LAK + Boltzmann transport with a constant mean free path gives YNi4P2 in P42/mnm (r2SCAN structure) (remark: not checked against measurements) a transverse Lorentz-force magnetoresistance Δρ/ρ (mean over three axes, B × MFP = 100 T nm) of 3.5 %, a transverse Lorentz-force magnetoresistance Δρ/ρ (mean over three axes, B × MFP = 1000 T nm) of 64 %, an orbital Δρ/ρ (B ∥ I, three-axis average, Bℓ = 100 T nm) of 1.6 % and an orbital Δρ/ρ (B ∥ I, three-axis average, Bℓ = 1000 T nm) of 24 %.
PBEsol + Boltzmann transport with a constant mean free path predicts that CaAu2 in Imma (r2SCAN structure, axes a < b < c) (remark: not checked against measurements) has a transverse Lorentz-force magnetoresistance Δρ/ρ (mean over three axes, B × MFP = 100 T nm) of 2.5 %, a transverse Lorentz-force magnetoresistance Δρ/ρ (mean over three axes, B × MFP = 1000 T nm) of 49 %, an orbital Δρ/ρ (B ∥ I, three-axis average, Bℓ = 100 T nm) of 1.4 % and an orbital Δρ/ρ (B ∥ I, three-axis average, Bℓ = 1000 T nm) of 22 %.
LAK + Boltzmann transport with a constant mean free path gives Nb6Zn7 in R-3m (r2SCAN structure) (remark: not checked against measurements) a transverse Lorentz-force magnetoresistance Δρ/ρ (mean over three axes, B × MFP = 100 T nm) of 4.7 %, a transverse Lorentz-force magnetoresistance Δρ/ρ (mean over three axes, B × MFP = 1000 T nm) of 120 %, an orbital Δρ/ρ (B ∥ I, three-axis average, Bℓ = 100 T nm) of 2.2 % and an orbital Δρ/ρ (B ∥ I, three-axis average, Bℓ = 1000 T nm) of 34 %.
PBEsol + Boltzmann transport with a constant mean free path gives K in Fm-3m (r2SCAN structure) (remark: not checked against measurements) a transverse Lorentz-force magnetoresistance Δρ/ρ (mean over three axes, B × MFP = 100 T nm) of 0.00 %, a transverse Lorentz-force magnetoresistance Δρ/ρ (mean over three axes, B × MFP = 1000 T nm) of 0.003 %, an orbital Δρ/ρ (B ∥ I, three-axis average, Bℓ = 100 T nm) of 0.00 % and an orbital Δρ/ρ (B ∥ I, three-axis average, Bℓ = 1000 T nm) of 0.002 %.
PBEsol + Boltzmann transport with a constant mean free path predicts that LiLaGe2 in Pnma (r2SCAN structure, axes b < a < c) (remark: not checked against measurements) has a transverse Lorentz-force magnetoresistance Δρ/ρ (mean over three axes, B × MFP = 100 T nm) of 2.5 %, a transverse Lorentz-force magnetoresistance Δρ/ρ (mean over three axes, B × MFP = 1000 T nm) of 62 %, an orbital Δρ/ρ (B ∥ I, three-axis average, Bℓ = 100 T nm) of 0.84 % and an orbital Δρ/ρ (B ∥ I, three-axis average, Bℓ = 1000 T nm) of 17 %.
PBEsol + Boltzmann transport with a constant mean free path predicts that B1 lanthanum bismuthide (r2SCAN structure) (remark: not checked against measurements; without dispersion, so weakly bound layers or chains may lie too far apart) has a transverse Lorentz-force magnetoresistance Δρ/ρ (mean over three axes, B × MFP = 100 T nm) of 3.4 %, a transverse Lorentz-force magnetoresistance Δρ/ρ (mean over three axes, B × MFP = 1000 T nm) of 140 %, an orbital Δρ/ρ (B ∥ I, three-axis average, Bℓ = 100 T nm) of 0.30 % and an orbital Δρ/ρ (B ∥ I, three-axis average, Bℓ = 1000 T nm) of 2.7 %.
r2SCAN with spin–orbit coupling + Boltzmann transport with a constant mean free path predicts that Li2IrIn in F-43m (r2SCAN structure) (remark: not checked against measurements) has a transverse Lorentz-force magnetoresistance Δρ/ρ (mean over three axes, B × MFP = 100 T nm) of 0.51 %, a transverse Lorentz-force magnetoresistance Δρ/ρ (mean over three axes, B × MFP = 1000 T nm) of 20 %, an orbital Δρ/ρ (B ∥ I, three-axis average, Bℓ = 100 T nm) of 0.19 % and an orbital Δρ/ρ (B ∥ I, three-axis average, Bℓ = 1000 T nm) of 4.8 %.
r2SCAN with spin–orbit coupling + Boltzmann transport with a constant mean free path gives LuNi4B in P6/mmm (r2SCAN structure) (remark: not checked against measurements) a transverse Lorentz-force magnetoresistance Δρ/ρ (mean over three axes, B × MFP = 100 T nm) of 2.7 %, a transverse Lorentz-force magnetoresistance Δρ/ρ (mean over three axes, B × MFP = 1000 T nm) of 57 %, an orbital Δρ/ρ (B ∥ I, three-axis average, Bℓ = 100 T nm) of 1.4 % and an orbital Δρ/ρ (B ∥ I, three-axis average, Bℓ = 1000 T nm) of 27 %.